Simulation summary

RPBE//rev-vdW-DF2 run on TaF3 adsorbed on the Si-terminated TaSi2(10-12) surface (remark: the same calculation in rev-vdW-DF2 missed its lab check; some starts fell apart, so it may be short-lived) finished: Ead (negative = bound) = -2.21 eV, formation energy w.r.t. Ta(s) + HF(g) + H2(g) = -3.12 eV
ωB97M-V//r2SCAN+rVV10 run on adsorbed CF4 on Si(111):H with every surface Si site bearing one H, adsorbed as the whole molecule, 0.87 per square nanometre (remark: not checked against measurements) finished: energy of adsorption, negative when adsorption is favorable = -0.14 eV
ωB97M-V//r2SCAN+rVV10 run on MoCl5 on H-terminated Si0.5Ge0.5(100)-(2×1), with one H per dimer atom, adsorbed as the whole molecule, 0.82 per square nanometre (remark: not checked against measurements; one random arrangement of the alloy; a bond of the surface opens) finished: energy of adsorption, negative when adsorption is favorable = -1.21 eV
r2SCAN+rVV10 run on AlBr3 adsorbed on α-cristobalite SiO2(101) with 4.9 × 10¹⁴ single silanols per cm², adsorbed as the whole molecule, 0.61 per square nanometre (remark: this method missed its lab check; counts from the monomer, though the vapour can be largely dimers) finished: energy of adsorption, negative when adsorption is favorable = -1.69 eV
RPBE-D3//r2SCAN+rVV10 run on atomic N adsorbed on fluorinated bixbyite In2O3(111), with 3.4 bridging F per nm², surface concentration 0.56E14 cm-2 (remark: not checked against measurements; the gap nearly closes, so it's sensitive to the cell and method; a bond of the surface opens) finished: energy of adsorption, negative when adsorption is favorable = -1.98 eV, adsorption energy referenced to half a gas-phase N2 molecule = 3.07 eV
r2SCAN+rVV10 run on RuO4 adsorption complex on O-terminated TiN(111), with the O overlayer continuing the N sublattice at 1 ML and one third of its atoms bonded to H, adsorbed as the whole molecule, 1.08 per square nanometre (remark: not checked against measurements; partly dissociated, with a bond stretched by over 18%; an idealized termination; a bond of the surface opens) finished: energy of adsorption, negative when adsorption is favorable = -4.02 eV
optB88-vdW//rev-vdW-DF2 run on HCl adsorbate on the Co/Si-terminated CoSi(100) slab with a pre-existing Si adlayer of 16.2 atoms nm⁻², periodic surface cell of 1.17 square nanometres (remark: the same calculation in rev-vdW-DF2 missed its lab check on clean surfaces; the surface itself rearranges; the layer rearranges into a lower form than its reference; the layer is metastable) finished: Ead (negative = bound) = -0.86 eV
rev-vdW-DF2//r2SCAN+rVV10 run on SiMe2(NMe2)2 adsorbed on bare α-Al2O3(0001), coverage 0.73 per nm², intact (remark: not checked against measurements; at best metastable, as a reacted form is lower in r2SCAN+rVV10) finished: energy of adsorption, negative when adsorption is favorable = -2.22 eV
rev-vdW-DF2 run on MoO2Cl2 on the bare nickel (111) surface, adsorbed as the whole molecule, 1.20 per square nanometre (remark: the same calculation in r2SCAN+rVV10 missed its lab check; at best metastable, as a reacted form is lower in r2SCAN+rVV10) finished: energy of adsorption, negative when adsorption is favorable = -1.78 eV
rev-vdW-DF2//r2SCAN+rVV10 run on SiH3(NEt2) adsorbed on β-Si3N4(0001) with 6.0 NH2 and 6.0 NH per nm², adsorbed as the whole molecule, 0.67 per square nanometre (remark: not checked against measurements) finished: energy of adsorption, negative when adsorption is favorable = -0.46 eV
rev-vdW-DF2//r2SCAN+rVV10 run on SiH2(NHtBu)2 adsorbed on bare AlN(10-10), adsorbed as the whole molecule, 0.59 per square nanometre (remark: not checked against measurements; partly dissociated, with a bond stretched by over 18%) finished: energy of adsorption, negative when adsorption is favorable = -4.16 eV
r2SCAN+rVV10//rev-vdW-DF2 run on CH3Cl on Si/Ti-terminated Ti5Si3(0001) (remark: the same calculation in rev-vdW-DF2 missed its lab check; run without spin, with rev-vdW-DF2's change with spin added; the program warned about an electronic state; some starts fell apart, so it may be short-lived) finished: Ead (negative = bound) = -0.82 eV, energy of formation from CH4(g), HCl(g) and H2(g) = 0.12 eV
rev-vdW-DF2 run on CH3OH adsorbed on Ir(111) precovered with 13.6 F per nm², 1.03 nm² cell (remark: this method missed its lab check on clean surfaces) finished: Ead (negative = bound) = -1.97 eV, change in adsorption energy relative to the clean surface (positive = weaker binding) = -1.27 eV
rev-vdW-DF2 run on CH3NH2 on Al/Co-terminated CoAl(110) (remark: this method missed its lab check) finished: Ead (negative = bound) = -1.11 eV, energy of formation from CH4(g), NH3(g) and H2(g) = -0.07 eV
ωB97M-V//r2SCAN+rVV10 run on F2(ads) on surface-fluorinated monoclinic-phase ZrO2(-111) with 18.0 F per 100 Å², adsorbed as the whole molecule, 0.75 per square nanometre (remark: not checked against measurements; the surface is metastable, as it has a lower form; at best metastable, as a reacted form is lower in r2SCAN+rVV10) finished: energy of adsorption, negative when adsorption is favorable = -0.18 eV
r2SCAN+rVV10 run on Si(OEt)4 adsorbed on bare rutile SnO2(110), adsorbed as the whole molecule, 0.78 per square nanometre (remark: not checked against measurements; depends on the slab's thickness; at best metastable, as a reacted form is lower in r2SCAN+rVV10) finished: energy of adsorption, negative when adsorption is favorable = -2.75 eV
rev-vdW-DF2 run on chd adsorbed on Rh(111), chd: 1,3-cyclohexadiene (remark: this method missed its lab check) finished: Ead (negative = bound) = -2.40 eV, formation energy referenced to gas-phase CH4 and H2 = 4.15 eV
r2SCAN+rVV10 run on SiMe3Cl adsorbed on chlorinated monoclinic HfO2(-111), with 2.3 terminal Cl and 6.9 bridging Cl per nm², coverage 0.76 per nm², intact (remark: not checked against measurements) finished: energy of adsorption, negative when adsorption is favorable = -0.41 eV
RPBE//rev-vdW-DF2 run on PH3 on Co/Si-terminated CoSi2(110) (remark: the same calculation in rev-vdW-DF2 missed its lab check) finished: Ead (negative = bound) = -0.91 eV
RPBE//rev-vdW-DF2 run on CO2 adsorbed on Si-terminated tetragonal MoSi2(112) precovered with 12.1 O per nm², 1.24 nm² cell (remark: the same calculation in rev-vdW-DF2 missed its lab check on clean surfaces; the surface itself rearranges; the layer has a lower arrangement that the search missed; may include a further rebuilding of the surface) finished: Ead (negative = bound) = 0.09 eV
RPBE//rev-vdW-DF2 run on CH3CH(CH3)NCCH2 on Ni/Si-terminated NiSi(111) (remark: the same calculation in rev-vdW-DF2 missed its lab check) finished: Ead (negative = bound) = -1.29 eV, energy of formation from CH4(g), NH3(g) and H2(g) = 5.49 eV
r2SCAN+rVV10//rev-vdW-DF2 run on MoO2Cl2 adsorbed on Cl-precovered Mo(110) with 5.3 Cl atoms per nm², periodic surface cell of 1.12 square nanometres (remark: the same calculation in rev-vdW-DF2 missed its lab check on clean surfaces; the layer rearranges into a higher form than its reference, and a lower one may exist; an adsorbed state may be short-lived; it may split as it lands) finished: Ead (negative = bound) = -4.14 eV, change in adsorption energy relative to the clean surface (positive = weaker binding) = 1.43 eV
RPBE run on adsorbed O atom on the bare (100) surface of TaC, surface concentration 0.78E14 cm-2 (remark: the same calculation in r2SCAN+rVV10 missed its lab check; a bond of the surface opens) finished: energy of adsorption, negative when adsorption is favorable = -5.90 eV, adsorption energy referenced to half a gas-phase O2 molecule = -3.00 eV
optB88-vdW//rev-vdW-DF2 run on PtO/Pt(111) (remark: the same calculation in rev-vdW-DF2 missed its lab check) finished: Ead (negative = bound) = -3.98 eV, formation energy w.r.t. Pt(s) + H2O(g) + H2(g) = 2.10 eV
rev-vdW-DF2//r2SCAN+rVV10 run on iPrOH adsorbed on diamond(100)-(2×1), with one H on each dimer atom, adsorbed as the whole molecule, 0.99 per square nanometre (remark: not checked against measurements) finished: energy of adsorption, negative when adsorption is favorable = -0.26 eV
rev-vdW-DF2 run on adsorbed CH3CH2CH2CH3 on Al-terminated θ-CuAl2(001) (remark: this method missed its lab check) finished: Ead (negative = bound) = -0.36 eV, formation energy referenced to gas-phase CH4 and H2 = 1.60 eV
rev-vdW-DF2 run on TiBr4 on a (2×2)-O overlayer at hcp hollows on Ru(0001), θ_O = 1/4 ML, adsorbed as the whole molecule, 0.99 per square nanometre (remark: not checked against measurements; partly dissociated, with a bond stretched by over 18%; at best metastable, as a reacted form is lower in r2SCAN+rVV10; a bond of the surface opens) finished: energy of adsorption, negative when adsorption is favorable = -3.02 eV
vdW-DF2 run on SiMe3(OEt) adsorbed on bare Co(0001), coverage 0.68 per nm², intact (remark: the same calculation in r2SCAN+rVV10 missed its lab check) finished: energy of adsorption, negative when adsorption is favorable = -0.53 eV
optB88-vdW//rev-vdW-DF2 run on TiBr4 on Si-terminated C54-TiSi2(111) (remark: the same calculation in rev-vdW-DF2 missed its lab check; some starts fell apart, so it may be short-lived) finished: Ead (negative = bound) = -0.98 eV, formation energy w.r.t. Ti(s) + HBr(g) + H2(g) = -6.14 eV
HSE06-D3//r2SCAN+rVV10 run on SiI4 adsorbed on a free monolayer of MoS2, coverage 0.72 per nm², intact (remark: not checked against measurements) finished: energy of adsorption, negative when adsorption is favorable = -1.03 eV
rev-vdW-DF2 run on HCHO on Al/Ni-terminated NiAl(110) (remark: this method missed its lab check) finished: Ead (negative = bound) = -1.22 eV, energy of formation from CH4(g), H2O(g) and H2(g) = 1.12 eV